Simulation summary

formula & method & remark & log10 of the forward rate constant in s⁻¹ (200 °C, per site at unit coverages) & log10 of the forward rate constant in s⁻¹ (300 °C, per site at unit coverages) & log10 of the forward rate constant in s⁻¹ (400 °C, per site at unit coverages) & log10 of the backward rate constant in s⁻¹ (300 °C, per site at unit coverages) \\
\hline
reaction of adsorbed cyclo[CH(O)CHCHCHCHCH] with adsorbed O to adsorbed cyclo[CCH(O)CHCHCHCH] and OH on Ru(10-11) & harmonic transition-state theory on rev-vdW-DF2 & this method missed its lab check on barriers & -2.7 & 0.0 & 2.0 & 5.4 \\
bimolecular surface reaction of MoOCl4 and SiH3 adsorbates to MoOCl3 and SiH3Cl adsorbates on the (321) face of molybdenum & harmonic transition-state theory on rev-vdW-DF2 & this method missed its lab check on barriers; only an estimate, as no saddle converged; further bonds break past the saddle & 6.1 & 7.3 & 8.2 & 8.6 \\